DFT results

Hf8SmCaC3N7(113) surface (space group #10)
functional: r²SCAN
remark: on (113), N next to Hf, H to Hf and N
r2SCAN NH3* dissociation barrier: 0.65 eV
transition-state (TS) energy for NH3 splitting at the r2SCAN level: -0.25 eV

Zr2Sc2Mg2NaN3 (space group #164)
functional: r²SCAN
volume per atom: 17 Å³/atom

Y3Ge4SiBr (space group #59)
functional: r2SCAN+rVV10
bulk elastic modulus: 64 GPa

WTeS (space group #8)
functional: r2SCAN+rVV10
ΔEf: -0.5 eV atom⁻¹

MoNaK2O5 (space group #57)
functional: r2SCAN+U
maximum local moment m_max: 0.87 μ_B
saturation magnetization: 0.00 T
energy of the lowest non-ferromagnetic order relative to the ferromagnetic state: -1 meV per magnetic atom

Lu3TiO6 (space group Ia-3)
functional: r2SCAN+U
remark: the magnetic order is undecided
maximum local moment m_max: 0.73 μ_B
saturation magnetization: 0.09 T
energy of the lowest non-ferromagnetic order relative to the ferromagnetic state: 0.0 meV per magnetic atom

NiSrO3 (space group #165)
functional: r2SCAN+U
magnetic moment: 0.0 μB per atom

LiCr4Mo(CO)20(C2HNF2)3(CN)F2 (space group #1)
functional: r2SCAN+rVV10
ΔEf: -0.7 eV atom⁻¹

Zr12Sn2RuO28(PO4) (space group I-42m)
functional: r²SCAN
maximum local moment m_max: 3.00 μ_B
saturation magnetization: 0.00 T
energy of the lowest non-ferromagnetic order relative to the ferromagnetic state: -3 meV per magnetic atom

Al2BeSiP4 (space group #82)
functional: HSE06
volume per atom: 18 Å³/atom

Mg6Se5S (space group #12)
functional: HSE06
calculated electronic band gap: 2.8 eV

Cu5Ni2Zr2 (space group #12)
functional: r²SCAN
average energy of a set of vacancies: 1.61 eV

Zr2Cr15Zn47N64 (space group #8)
functional: HSE06
calculated electronic band gap: 2.0 eV

AgThSbO (space group #129)
functional: r²SCAN
volume per atom: 21 Å³/atom

In6CuRh5 (space group #164)
functional: r2SCAN+rVV10
volume per atom: 16 Å³/atom

Ni2SiP (space group #62), NSP calculation
functional: r²SCAN
ΔEf: -0.4 eV atom⁻¹